Simulation summary

[mBEEF] Ga4AlN2As3 in R3m, +2% uniaxial strain along [1-100]: calculated band gap Eg = 0.00 eV
[DFT (PBEsol)] Rb2PbSb2 in Ibam, no. 72: wavenumber of the lowest-lying optical phonon at the Brillouin zone centre (negative if imaginary) = 29.93 cm⁻¹
[r2SCAN meta-GGA] Ti2SnN in P6_3/mmc, no. 194, biaxial ε∥ = +2%, (0001) plane: perpendicular strain ε⊥ along the (0001) normal = -1.288 %
[HSE06 hybrid DFT] FeB-type TiSi in Pnma: density of electronic states g(E) within roughly 0.2 eV on either side of the Fermi level = 0.198 states/eV per atom
[PET-OMat-S (machine-learned potential)] Zr2PdSi2 in Immm, no. 71: K0 = 141 GPa
[DFT-LDA] Ba6MgPbO2 in Fm-3m, no. 225, biaxial ε∥ = +1%, (001) plane: density of electronic states g(E) within roughly 0.2 eV on either side of the Fermi level = 0.954 states/eV per atom, strain energy per atom = 1.205 meV per atom, average of the two in-plane principal stresses (tension taken as positive) = 0.601 GPa
[r2SCAN meta-GGA] Pb2CdSnSe2S2 in Pm, no. 6, biaxial ε∥ = +0.8%, (100) plane: longest Pb bond length in the first coordination shell = 3.271 Å, perpendicular strain ε⊥ along the (100) normal = -0.543 %
[MACE-MPA-0 (machine-learned potential)] LiGa3As2Se2 in P-4m2: volume = 23.8 Å^3/atom
[TM] NiCu5 in P-3m1, no. 164 (remark: doubtful: it includes the strain energy of another functional's geometry): enthalpy of formation = 0.00 eV atom⁻¹
[LDA+U+SOC] anti-ThCr2Si2-type Gd2BiO2: magnetic moment per atom = 2.78 μB per atom
[SevenNet-l3i5 (machine-learned potential)] Sc2FeAl4Si2 in I4/mmm, no. 139: modulus of rigidity (Hill average) = 42.83 GPa, E_Hill = 112.5 GPa, stiffness matrix element C11 = 156.4 GPa, stiffness matrix element C12 = 66.31 GPa, stiffness matrix element C13 = 70.35 GPa, stiffness matrix element C33 = 182.2 GPa
[DFT (PBEsol)] AuCu4 in I4/mmm, no. 139: K0 = 168 GPa